Calculated properties

[hybrid DFT (HSE06)] 4H-SiC (P63mc), interstitial Si, 4H polytype, charge +1, spin 1/2, about C1 symmetry (remark: this charge is never the stable one; probably depends on the cell's size; sensitive to the k-mesh): total net spin on carbon atoms = 0.26 electrons, total net spin on silicon atoms = 0.74 electrons